Calculated properties

amorphous InGaZnO_x (In/Ga/Zn molar ratio 10/1/1), O atom (bonded to 3 In and 1 Zn; 2.75 Å from the defect) at an O vacancy (charge +2; the missing O was bonded to 2 In and 1 Ga; nearest metals In at 2.0 Å, In at 2.2 Å, Ga at 2.3 Å, In at 3.6 Å and Zn at 3.8 Å)
functional: HSE06 on r2SCAN geometries
remark: such values missed their lab check; a learned potential made the glass; includes a lasting rearrangement of the glass
¹⁷O quadrupole coupling C_Q (eQV_zz/h): 1.35 MHz

H2 adsorbed on the Si-terminated (112) surface of tetragonal WSi2
functional: rev-vdW-DF2
remark: this method missed its lab check on binding energies
free energy of adsorption with harmonic vibrational contributions at 200 °C and 10 Pa: 0.61 eV
free energy of adsorption with harmonic vibrational contributions at 300 °C and 10 Pa: 0.74 eV
free energy of adsorption with harmonic vibrational contributions at 400 °C and 10 Pa: 0.87 eV

gas-phase reaction In(CH3)3 + HCl → In(CH3)2Cl + CH4
functional: PBE0-D3(BJ)//ωB97X-D3(BJ)
remark: the same calculation in ωB97M-V missed its lab check on activation energies
activation enthalpy at 298 K relative to the separated reactants on the singlet surface: -2.7 kJ mol⁻¹

α-In2Se3-type Ga2Se3 monolayer, at -2% biaxial strain, in a form with sixfold metals and the middle anion centred (AbCaB), on the polar form's lattice
functional: HSE06 on r2SCAN+rVV10 geometries
remark: not checked against measurements
energy difference ΔE with respect to the polar phase: 420.28 meV per 5-atom cell